{"compound": "Cu4Al3", "space_group": "C2/m", "system": "(100) surface, 12.7 Å film", "method": "r2SCAN", "remark": "doubtful: it includes the strain energy of another functional's geometry", "surface energy [J/m²]": 1.50}
{"compound": "MgCd4SSe4", "space_group": "Imm2", "system": "(100) surface, 8.5 Å film", "method": "PBEsol", "surface energy [J/m²]": 0.38}
{"compound": "(010)-oriented PdNiSi₂ surface", "space_group": "P2₁/m, No. 11", "system": "8.5 Å thin film", "method": "PBEsol", "surface energy [J/m²]": 1.84}
{"compound": "Ti2C", "space_group": "Fd-3m", "system": "(001) surface, 4.3 Å film", "method": "PBEsol", "surface energy [J/m²]": 2.09}
{"compound": "(010)-oriented AlTaN₂O surface", "space_group": "Cc, No. 9", "system": "6.1 Å thin film", "method": "vdW-DF-cx", "remark": "doubtful: it includes the strain energy of another functional's geometry", "surface energy [J/m²]": 1.78}
{"compound": "(001)-oriented rock-salt yttrium bismuthide surface", "space_group": "Fm3̄m, No. 225", "system": "18.7 Å thin film", "method": "WC", "remark": "doubtful: it includes the strain energy of another functional's geometry", "surface energy [J/m²]": 0.59}
{"compound": "(010)-oriented W₃Ge₂Si₄ surface", "space_group": "C2/m, No. 12", "system": "9.2 Å thin film", "method": "PBEsol", "surface energy [J/m²]": 2.30}
{"compound": "(0001)-oriented A-type gadolinium oxide surface", "system": "17.5 Å thin film", "method": "LDA+U", "remark": "doubtful: it includes the strain energy of another functional's geometry", "surface energy [J/m²]": 1.08}
{"compound": "(100)-oriented ZrVSi surface", "space_group": "P4/nmm, No. 129", "system": "7.4 Å thin film", "method": "PBE", "surface energy [J/m²]": 2.46}
{"compound": "(110)-oriented L21 MnRh₂Sn surface", "system": "6.6 Å thin film", "method": "PET-OMat-S (machine-learned potential)", "surface energy [J/m²]": 1.36}
{"compound": "hcp Ag", "space_group": "P63/mmc", "system": "(0001) surface, 4.8 Å film", "experiment": "Ag (Fm-3m): mean surface energy = 1.13 J/m² (solid-vapor)", "method": "PBE", "surface energy [J/m²]": 0.73}
{"compound": "(110)-oriented ordered CuHg₀.₅Zn₀.₅ surface", "space_group": "Pmmm, No. 47", "system": "6.4 Å thin film", "method": "PET-MAD-S 1.6 (machine-learned potential)", "surface energy [J/m²]": 0.92}
{"compound": "tantalum pentoxide (Ta₂O₅)", "space_group": "Cmmm, No. 65", "system": "(010) surface plane, 13.0 Å thin film", "method": "SevenNet-l3i5 (machine-learned potential)", "surface energy [J/m²]": 0.66}
{"compound": "NaKCl2", "space_group": "R-3m", "system": "(11-20) surface, 10.6 Å film", "method": "PET-OMat-S (machine-learned potential)", "surface energy [J/m²]": 0.25}
{"compound": "(100)-oriented Li₂Sn₅ surface", "space_group": "P4/mbm, No. 127", "system": "15.2 Å thin film", "method": "vdW-DF-cx", "surface energy [J/m²]": 0.68}
{"compound": "(112̄0)-oriented TaNbCN surface", "space_group": "R3m, No. 160", "system": "9.5 Å thin film", "method": "r2SCAN", "remark": "doubtful: it includes the strain energy of another functional's geometry", "surface energy [J/m²]": 2.87}
{"compound": "(100)-oriented ordered CoGe₀.₅Si₀.₅ surface", "space_group": "P2₁, No. 4", "system": "9.1 Å thin film", "method": "PBE", "surface energy [J/m²]": 1.44}
{"compound": "stishovite (silica)", "system": "(110) surface plane, 5.9 Å thin film", "experiment": "SiO2 (phase not stated): mean surface energy = 0.287 J/m² (surface free energy in vacuo)", "method": "PBE", "remark": "doubtful: it includes the strain energy of another functional's geometry", "surface energy [J/m²]": 0.79}
{"compound": "(100)-oriented Y₂Si₃N₄O₃ surface", "space_group": "P4̄2₁m, No. 113", "system": "3.8 Å thin film", "method": "MACE-MPA-0 (machine-learned potential)", "surface energy [J/m²]": 1.68}
{"compound": "(001)-oriented rock-salt scandium monosulfide surface", "system": "10.3 Å thin film", "method": "LDA", "remark": "doubtful: it includes the strain energy of another functional's geometry", "surface energy [J/m²]": 0.80}
{"compound": "(112̄0)-oriented B₂NP surface", "space_group": "R3m, No. 160", "system": "8.7 Å thin film", "method": "LAK", "remark": "doubtful: it includes the strain energy of another functional's geometry", "surface energy [J/m²]": 0.38}
{"compound": "Al6P2As3Sb", "space_group": "Cm", "system": "(010) surface, 12.1 Å film", "method": "PW91", "remark": "doubtful: it includes the strain energy of another functional's geometry", "surface energy [J/m²]": 0.68}
{"compound": "(101̄0)-oriented In₆PN₅ surface", "space_group": "P31m, No. 157", "system": "10.9 Å thin film", "method": "LDA", "remark": "doubtful: it includes the strain energy of another functional's geometry", "surface energy [J/m²]": 1.43}
{"compound": "(101̄0)-oriented WZ indium phosphide surface", "system": "10.9 Å thin film", "experiment": "InP (F-43m): surface energy = 0.86 J/m² ((110) face, fracture surface energy)", "method": "PBE+D3(BJ)", "remark": "doubtful: it includes the strain energy of another functional's geometry", "surface energy [J/m²]": 0.74}
{"compound": "(010)-oriented Cd₂HgSeTe₂ surface", "space_group": "Imm2, No. 44", "system": "6.9 Å thin film", "method": "PET-MAD-S 1.6+D3(BJ) (machine-learned potential)", "surface energy [J/m²]": 0.40}
{"compound": "(110)-oriented half-Heusler ZrCoSb surface", "system": "4.3 Å thin film", "method": "PBE", "surface energy [J/m²]": 1.58}
{"compound": "(100)-oriented Mo₂CSi surface", "space_group": "Pmn2₁, No. 31", "system": "8.9 Å thin film", "method": "r2SCAN", "surface energy [J/m²]": 2.68}
{"compound": "(001)-oriented Li₂AgSn₂ surface", "space_group": "I4₁/amd, No. 141", "system": "14.9 Å thin film", "method": "PBEsol", "surface energy [J/m²]": 1.09}
{"compound": "(101̄0)-oriented CuBi surface", "space_group": "P6₃/mmc, No. 194", "system": "11.3 Å thin film", "method": "PBEsol", "surface energy [J/m²]": 0.59}
{"compound": "(010)-oriented orthorhombic platinum silicide surface", "system": "9.1 Å thin film", "method": "PBEsol", "surface energy [J/m²]": 1.85}
{"compound": "(112̄0)-oriented AlNbN₂ surface", "space_group": "R3̄m, No. 166", "system": "4.3 Å thin film", "method": "PBEsol", "surface energy [J/m²]": 2.96}
{"compound": "(001)-oriented wolframite-type zinc tungstate surface", "system": "10.0 Å thin film", "method": "PBE", "surface energy [J/m²]": 0.76}